{"formula": "monoclinic Ta₂VO₆", "sg": "C2/m", "xc": "TM", "remark": "doubtful: it includes the strain energy of another functional's geometry", "ΔHf [eV/atom]": -2.59}
{"formula": "cubic trilithium niobate (Li₃NbO₄)", "sg": "I4̄3m", "xc": "GGA-PBEsol", "ΔHf [eV/atom]": -2.52}
{"formula": "K4InBr5", "sg": "I4/m", "case": "(001) surface, 6.5 Å film", "xc": "PBEsol+D3", "electron affinity χ [eV]": 1.54}
{"formula": "orthorhombic TiTaNbMo₆(100) surface", "sg": "Fmm2", "case": "slab thickness = 9.1 Å", "xc": "GGA-PBEsol", "vacuum work function [eV]": 4.66}
{"formula": "rhombohedral HfV₂MoO₆", "sg": "R3", "xc": "SevenNet-0 (machine-learned potential)", "remark": "doubtful: it relaxed to a cell whose proportions differ from the given one's by over 8%", "c44 [GPa]": 42.92, "ν (Hill average)": 0.374, "longitudinal sound speed in the polycrystalline material [km/s]": 5.279, "transverse wave speed cT in a polycrystalline solid [km/s]": 2.365, "elastic Debye temperature θD [K]": 346.8}
{"formula": "orthorhombic ordered ScTe₀.₂₅Se₀.₇₅", "sg": "Pmmm", "case": "neutral Sc-site vacancy (site 1 of 3), 32-atom host supercell", "xc": "GGA-PBEsol", "density of electronic states g(E) within roughly 0.4 eV on either side of the Fermi level [states/eV per atom]": 0.569}
{"formula": "Cs2Mo3As3", "sg": "P-6m2", "case": "P substituting for As (site 2 of 2), 1 in 12", "xc": "BEEF-vdW", "density of electronic states g(E) within roughly 0.4 eV on either side of the Fermi level [states/eV per atom]": 0.556}
{"formula": "tetragonal FrK₂NbO₄", "sg": "I4̄2m", "xc": "PET-MAD-S 1.6 (machine-learned potential)", "c44 [GPa]": 5.48, "ν (Hill average)": 0.377, "longitudinal sound speed in the polycrystalline material [km/s]": 3.315, "transverse wave speed cT in a polycrystalline solid [km/s]": 1.472, "elastic Debye temperature θD [K]": 176.0}
{"formula": "orthorhombic ordered VMoGe₁.₅Si₂.₅", "sg": "Amm2", "case": "Fe replacing vanadium (next to 3 Ge and 7 Si), 1 out of 6", "xc": "DFT-LDA", "density of electronic states g(E) within roughly 0.4 eV on either side of the Fermi level [states/eV per atom]": 0.354}
{"formula": "Ru2CoAl3", "sg": "P4/nmm", "case": "neutral Ru-on-Al antisite (8-fold site), 24-atom cell, from the pure elements", "xc": "r²SCAN", "energy of formation [eV]": 2.04}
{"formula": "Sc6Se5S", "sg": "C2/m", "case": "(010) surface, 11.4 Å film", "xc": "HSE", "vacuum work function [eV]": 2.85}
{"formula": "monoclinic Ti₂ZrMoSe₇Te", "sg": "Pm", "xc": "r²SCAN+rVV10", "ΔHf [eV/atom]": -1.05}
{"formula": "orthorhombic Sr₄RuGaO₈", "sg": "Cmmm", "xc": "HLE16", "remark": "not the ground state", "maximum site-projected spin moment [Bohr magnetons]": 2.061}
{"formula": "α-plumbic oxide", "sg": "Pbcn", "experiment": "PbO2 (β, P42/mnm): optical gap = 1.7 eV", "xc": "HSE", "theoretical largest gap near EF [eV]": 0.401, "theoretical gap between the highest occupied and lowest unoccupied levels [eV]": 0.401}
{"formula": "monoclinic AuGaS₂", "sg": "Cc", "xc": "PET-MAD-S 1.6+D3(BJ) (machine-learned potential)", "cell volume per atom [Å³/atom]": 21.0}
{"formula": "RhZn7", "sg": "Fm-3m", "case": "neutral Zn vacancy (next to 2 Rh and 10 Zn), 32-atom cell, Rh-rich", "xc": "r²SCAN+D3(BJ)-ATM", "energy of formation [eV]": 0.64}
{"formula": "rhombohedral BaNi₂Si(101̄0) surface", "sg": "R3̄m", "case": "slab thickness = 11.6 Å", "xc": "DFT-LDA", "density of electronic states g(E) within roughly 0.2 eV on either side of the Fermi level [states/eV per atom]": 0.732}
{"formula": "monoclinic Cu₂ZnIn₂SeS₄", "sg": "Cm", "xc": "r²SCAN", "ΔHf [eV/atom]": -0.69}
{"formula": "rhombohedral Ba₄Zn₂In(101̄1) surface", "sg": "R3̄m", "case": "slab thickness = 9.8 Å", "xc": "r²SCAN", "surface energy [J m⁻²]": 0.29}
{"formula": "hexagonal Ta₂AgAl₃(101̄0) surface", "sg": "P6₃/mmc", "case": "slab thickness = 9.0 Å", "xc": "SOGGA", "density of electronic states g(E) within roughly 0.2 eV on either side of the Fermi level [states/eV per atom]": 0.461}
{"formula": "ordered W₀.₅Mo₀.₅S₁.₅Se₀.₅", "case": "As replacing S (site 2 of 3) in a sheet, doped with 16.7% arsenic", "xc": "r²SCAN+rVV10", "remark": "doubtful", "vacuum work function [eV]": 5.67}
{"formula": "orthorhombic TiV₂C₂(010) surface", "sg": "Immm", "case": "slab thickness = 4.0 Å", "xc": "HSE", "density of electronic states g(E) within roughly 0.2 eV on either side of the Fermi level [states/eV per atom]": 0.324}
{"formula": "rhombohedral InGaSSe₂", "sg": "R3m", "case": "2D sheet, 2 ML", "xc": "HSEsol", "remark": "doubtful: the run may have ended in a false, metastable or unconverged electronic or spin state", "theoretical energy gap [eV]": 0.24}
{"formula": "CaPdNiP₂", "case": "thin (100)-oriented layer, around 8 angstroms thick, outermost calcium swapped out for strontium", "xc": "r²SCAN", "vacuum work function [eV]": 3.43}
{"formula": "tetragonal TiAu₂Cu(110) surface", "sg": "P4/mmm", "case": "slab thickness = 4.2 Å", "xc": "PET-OMat-S (machine-learned potential)", "surface energy [J m⁻²]": 1.27}
{"formula": "tetragonal GdScGe", "sg": "I4/mmm", "xc": "MACE-MPA-0 (machine-learned potential)", "cell volume per atom [Å³/atom]": 23.7}
{"formula": "rhombohedral Ba₄N₂HBr(112̄0) surface", "sg": "R3̄m", "case": "slab thickness = 10.0 Å", "xc": "DFT-LDA", "electron affinity χ [eV]": 0.84}
{"formula": "monoclinic Zr₂VN₂", "sg": "C2/m", "xc": "r²SCAN", "ΔHf [eV/atom]": -1.53}
{"formula": "ZrPdHg2", "sg": "P4/mmm", "xc": "MACE-MPA-0 (machine-learned potential)", "remark": "doubtful: it relaxed to a cell whose proportions differ from the given one's by over 8%", "polycrystalline shear modulus in the Voigt-Reuss-Hill approximation [GPa]": 23.75, "Hill Young's modulus EH [GPa]": 65.78, "c11 [GPa]": 111.4, "c12 [GPa]": 93.95, "c13 [GPa]": 81.30, "c33 [GPa]": 120.9}
{"formula": "Ta5Mo", "sg": "Cmmm", "xc": "N12", "cell volume per atom [Å³/atom]": 17.3}
{"formula": "Ga5PAs4", "sg": "Imm2", "case": "(100) surface, 6.0 Å film", "xc": "GGA-PBEsol", "electron affinity χ [eV]": 4.90}
{"formula": "tetragonal silicon(IV) sulfide", "case": "Li replacing Si, 1 out of 8", "xc": "r²SCAN", "theoretical largest gap near EF [eV]": 1.386, "theoretical gap between the highest occupied and lowest unoccupied levels [eV]": 1.043}